First-principles data

ωB97M-V//ωB97X-D3(BJ) predicts that gaseous GeH2Ph⁺ (cation of: dihydrido(phenyl)germanium) has a spin degeneracy of the electronic ground state of 1.
ωB97M-V//ωB97X-D3(BJ) predicts that gaseous CoBr(CO)2⁺ (cation of: bromodicarbonylcobalt) has a spin degeneracy of the electronic ground state of 4.
ωB97M-V//ωB97X-D3(BJ) gives gaseous Ir(C2H5)F5 a ground-state spin degeneracy 2S+1 of 4.
ωB97M-V//ωB97X-D3(BJ) gives gaseous Ru(EtCp)(CO)⁻ (anion of: carbonyl(ethylcyclopentadienyl)ruthenium) a spin degeneracy of the electronic ground state of 3.
ωB97M-V//ωB97X-D3(BJ) gives gaseous IrCp(NCMe)⁻ (anion of: (acetonitrile)(cyclopentadienyl)iridium) a spin degeneracy of the electronic ground state of 2.
ωB97M-V//ωB97X-D3(BJ) predicts that gaseous WOCl2⁻ (anion of: dichlorooxotungsten) has a spin degeneracy of the electronic ground state of 2.
ωB97M-V//ωB97X-D3(BJ) predicts that gaseous NO2⁺ (cation of: nitrogen dioxide) has a spin degeneracy of the electronic ground state of 1.
ωB97M-V//ωB97X-D3(BJ) gives gaseous RuH(PF3)4⁺ (cation of: hydridotetrakis(trifluorophosphine)ruthenium) a spin degeneracy of the electronic ground state of 1.